Computed values

C8H4Br6 (space group C2/c, no. 15) by r2SCAN+rVV10 shifted to the HSE06 gap -> onset of direct absorption at 1 per μm 4.16 eV, theoretical onset above band gap 0.15 eV, onset of direct absorption at 10 per μm 4.33 eV, direct absorption at 589 nm 0.00 per μm, efficiency of an ideal solar cell 0.5 μm thick by direct absorption 0.0 %
AlMo2V5 (space group I4/mmm, no. 139) by r²SCAN -> mean Bader charge (V) 0.41 e, mean Bader charge (Mo) -0.92 e, mean Bader charge (Al) -0.19 e